{"formula": "reaction Cu(P(CH3)3)(Cp)* + H* → Cu(P(CH3)3)* + CpH* on Al/Cu-terminated θ-CuAl2(101)", "xc": "harmonic transition-state theory on rev-vdW-DF2", "remark": "this method missed its lab check on barriers; only an estimate, as no saddle converged", "log10 of the reverse reaction rate per site in s⁻¹ at unit coverages and 300 °C": 3.6}
{"formula": "surface reaction RuCl2(CO)3(ads) + B(ads) → RuCl(CO)3(ads) + BCl(ads) on Ru(0001)", "xc": "harmonic transition-state theory on rev-vdW-DF2", "remark": "this method missed its lab check on barriers; a ligand is bound by another atom than usual", "log10 of the reverse reaction rate per site in s⁻¹ at unit coverages and 300 °C": 1.9}